Q: What does DFT (r2SCAN) give for copper interstitial migration in ordered zinc-blende Si0.5Ge0.5 (q = 0, unpaired electrons: 1) (remark: At the lowest form or the saddle a carrier is only weakly bound, and spreads over much of the supercell; The lowest form's or the saddle's largest moves, in the smaller cell and then in HSE06, add up to over 0.8 Å, so HSE06's value is less sure)?
A: The activation energy for 3D migration is 0.35 eV.

Q: What does DFT (r2SCAN) give for a BeGeAs2(110) slab in I-42d, no. 122 (top layer As, then BeGe, from the bulk band edges)?
A: The EA is 4.26 eV.

Task: estimate the DFT (r2SCAN) result for a hexagonal Pd2Ge(0001) slab (top layer Pd3Ge2, then Pd3Ge).
Answer: E_vac − EF 4.45 eV

Q: What does DFT (r2SCAN) give for a Mg2ZnIn(100) slab in P4/mmm, no. 123 (top layer a half-occupied layer of Mg, then ZnIn)?
A: The surface formation energy is 0.80 J/m^2.

Task: estimate the PBE0 result for the complex formed by a gallium-for-hafnium substitution and a scandium-for-hafnium substitution in ordered Hf0.5Zr0.5O2 in Pc, no. 7 (ordered alloy).
Answer: binding energy (Ga_Hf′ + Sc_Hf′ → (Ga_Hf–Sc_Hf)′′, positive means attraction) -0.12 eV

Q: What does DFT (r2SCAN) give for the (10-10) surface of YZnAl in P63/mmc (ending in ZnAl over 2 Y)?
A: The E_vac − EF is 4.74 eV.

Q: What does r2SCAN+rVV10 give for BaMgP in P4/nmm?
A: The E_exf is 63.9 meV/Å^2, the exfoliation energy is 191 meV per atom, the monolayer density of states at the Fermi level is 1.09 per eV per atom, the work function of the layer is 3.23 eV and the monolayer thickness between outermost atomic centers is 6.14 Å.

Q: What does r2SCAN+rVV10 with HSE06 band edges give for a missing tellurium atom in LaSb3Te6 in P21/m, no. 11 (Wyckoff site 2e at 0.13, 0.25, 0.48, growth conditions giving the lowest defect formation energy) (remark: further charges may be stable)?
A: The defect formation enthalpy with the Fermi energy at midgap is 1.32 eV.

Q: What does r2SCAN+rVV10 give for a SbN2F5(001) slab in Immm, no. 71 (top layer 2 F, then SbN2F)?
A: The displacement of surface fluorine atoms away from the middle of the slab is 0.01 Å.

Task: estimate the r2SCAN with HSE06 band edges result for a missing oxygen atom in α-beryllium oxide (defect formation energy minimized over growth conditions) (remark: further charges may be stable).
Answer: energy of formation for net charge +2 with the electron chemical potential at the VBM -6.27 eV, energy of formation for net charge +1 with the electron chemical potential at the VBM -2.21 eV, energy of formation for net charge 0 with the electron chemical potential at the VBM 2.03 eV, energy of formation for net charge -1 with the electron chemical potential at the VBM 10.59 eV and energy of formation for net charge -2 with the electron chemical potential at the VBM 19.04 eV

Q: What does r2SCAN with HSE06 band edges give for a nitrogen-for-oxygen substitution in MoO3 (molybdenum trioxide) in P63/m, no. 176 (Wyckoff site 6h, x = 0.5, y = 0.42, z = 0.25) (remark: further charges may be stable)?
A: The E_ZPL (hole capture, initial charge -1) is 2.19 eV, the dFC (hole capture, initial charge state -1) is 0.84 eV, the avg. phonon energy (h⁺ capture at q = -1) is 56 meV, the lower-bound estimate of the Huang–Rhys parameter S for hole trapping in charge state -1 is 15.1, the classical barrier ΔEb for non-radiative hole capture in the -1 charge state is 0.53 eV and the emission maximum assuming radiative hole capture by a center of charge -1 is 1.34 eV.

Task: estimate the r2SCAN with HSE06 band edges result for N on O's site in delafossite AgScO2 in R-3m (in equilibrium with the phases into which the crystal would decompose).
Answer: defect formation enthalpy with the Fermi energy at midgap 4.78 eV

Task: estimate the DFT (r2SCAN) result for Ge and Mg on each other's sites in chalcopyrite magnesium germanium phosphide (charge: 0).
Answer: energy cost of swapping two nearby atoms 1.52 eV

Task: estimate the r2SCAN+rVV10 result for an ordered Mg0.5Cd0.5Te(112) slab in P-4m2, no. 115 (top layer MgCdTe2, then MgCdTe2).
Answer: displacement of surface tellurium atoms away from the middle of the slab 0.22 Å, displacement of surface magnesium atoms away from the middle of the slab -0.55 Å and displacement of surface cadmium atoms away from the middle of the slab -0.59 Å

Task: estimate the DFT (r2SCAN) result for a C15 NbCr2(100) slab (top layer a half-occupied layer of Cr, then Nb).
Answer: mean in-plane tensile surface stress 4.3 N/m

Task: estimate the r2SCAN with HSE06 band edges result for a gallium-on-tantalum antisite defect in wolframite-type gallium tantalate (remark: further charges may be stable).
Answer: (3+/2+) triple donor level above the valence band 1.09 eV, (3+/2+) triple donor level below the conduction band 4.05 eV, (−/2−) double acceptor level above the valence band 1.78 eV and (−/2−) double acceptor level below the conduction band 3.36 eV